DFT results

Compound & Symmetry & Theory & Result \\
\hline
Rh2FeAl & I4/mmm & r²SCAN & density 8.99 g/cm³; energy above competing phases -11 meV/atom; cohesive energy 5.51 eV/atom; states at Fermi level 0.58 per eV per atom \\
VGd & C2/c & r²SCAN & volume 24 Å³/atom \\
Zn$_{3}$Mn$_{2}$Sb$_{4}$ & P-3m1 & r²SCAN+rVV10 & density 6.78 g/cm³; energy above competing phases 182 meV/atom; cohesive energy 2.52 eV/atom; states at Fermi level 0.29 per eV per atom \\
LiK$_{2}$CsGe$_{4}$ & Pnma & r²SCAN & density 3.37 g/cm³; energy above competing phases -4 meV/atom; cohesive energy 2.77 eV/atom \\
SrMnC$_{2}$O$_{6}$ & P312 & r²SCAN+U & largest atomic moment 4.31 μB; magnetisation 0.00 T; lead of parallel spins over the best other order -4 meV per magnetic atom \\
RhCoSr$_{2}$ & R3m & GGA-PBEsol & shear modulus 12 GPa; Young's modulus 33 GPa \\
Ta$_{3}$Ir$_{3}$Sr$_{2}$Ba$_{4}$O$_{18}$ & P-3m1 & HSE & bulk modulus in HSE06 194 GPa; shear modulus in HSE06 96 GPa; Young's modulus in HSE06 247 GPa \\
HfCrBaO$_{6}$ & P-1 & r²SCAN & volume 14 Å³/atom \\
MoMg$_{2}$O$_{5}$ & P-1 & r²SCAN & volume 11 Å³/atom \\
Ga$_{4}$Bi$_{2}$O$_{9}$ & Pbam & r²SCANh & energy of formation -1.8 eV/atom \\
Al$_{2}$CaF$_{8}$ & P2$_{1}$/m & GGA-PBEsol & shear modulus 48 GPa; Young's modulus 109 GPa \\
AlF & P4/nmm & r²SCAN & energy of formation -1.8 eV/atom \\